Simulation summary

With DFT (LDA), we obtain for a slab cut parallel to the (010) plane of lead telluride PbTe (thickness t ≈ 8 Å) an ionization potential (IP) of 4.90 eV.

With HSE06@PBE, we obtain for the (110) surface plane of zinc-blende AlP (t_film = 11.6 Å) a CBM depth below vacuum of 4.27 eV.

Calculations on Ca3Ag3AsP2 [#143] with DFT-PBE (remark: doubtful: the k-points may have missed a band edge, or a crossing of bands) yield a calculated highest occupied to lowest unoccupied eigenvalue gap of 0.076 eV.

Calculations on the (11-20) surface plane of PbSb2O6-type CaSb2O6 (t_film = 8.0 Å) with PBE+D3(BJ) yield a CBM depth below vacuum of 5.11 eV.

Calculations on Na8Ti3SnO12 [C2] with hybrid DFT (HSE06) yield a calculated band gap Eg of 4.68 eV.

With HSE06@PBE, we obtain for a sheet of InGaSSe [Cm] (1 layer) (remark: doubtful) an ionization potential (IP) of 6.45 eV.

Calculations on the lead germanide PbGe7 [#156] with DFT-PBEsol yield a cell length a of 4.099 angstrom and a lattice constant c of 13.66 angstrom.

Experimentally, undoped SiC (2H, P63mc) has a band gap of 3.2 eV. Calculations on germanium on the carbon site (Ge_C) in 2H-SiC [#186] (1-in-18 replacement) with HSE06@PBE yield a calculated largest eigenvalue gap in the neighborhood of the Fermi level of 2.439 eV and a calculated highest occupied to lowest unoccupied eigenvalue gap of 2.439 eV.

Calculations on the (100) surface of YCrO3 [Pnma] (8.3 Å film) with DFT-PBEsol (remark: not the ground state) yield a CBM depth below vacuum of 3.60 eV.

With DFT (LDA), we obtain for neutral silicon on the germanium site (Si_Ge) (site 3 of 5) in SnSi4Ge5 [#8] (30-atom supercell, elemental reference states) (remark: doubtful: it includes the strain energy of another functional's geometry) a defect formation energy of 0.04 eV.

Calculations on a neutral missing lanthanum atom (v_La) in anti-Th3P4-type La4Sb3 (28 atoms per supercell) with DFT-PBE (remark: doubtful) yield a mean density of states in a window of roughly ±0.4 eV centred on EF of 0.875 states/eV per atom.

With PBE0@PBE, we obtain for the (010) surface plane of gallium aluminum arsenide Ga2AlAs3 [#44] (t_film = 12.2 Å) a calculated direct gap Eg,dir of 2.524 eV.